gaseous MgCl(OH) by PBE0-D3(BJ) → Mg-Cl bond distance, center to ligand 2.176 Å, Mg-O bond distance, center to ligand 1.761 Å, IAO partial charge of the central Mg atom 1.68 e, QTAIM atomic charge q(Mg) at the central atom 1.73 e
gaseous MgClBr, name: bromochloromagnesium by ωB97X-D3(BJ) → internuclear separation R(Mg–Cl) 2.168 Å, internuclear separation R(Mg–Br) 2.311 Å, θ_Br-Mg-Cl 180 degrees
gaseous MgClBr⁻, doublet, anion of: bromochloromagnesium by ωB97X-D3(BJ) → internuclear separation R(Mg–Cl) 2.298 Å, internuclear separation R(Mg–Br) 2.466 Å, θ_Br-Mg-Cl 117 degrees
gaseous MgCl(NCO)⁺, doublet, cation of: chloro(isocyanato)magnesium by ωB97X-D3(BJ) → internuclear separation R(Mg–Cl) 2.120 Å, internuclear separation R(Mg–N) 2.052 Å, θ_Cl-Mg-N 180 degrees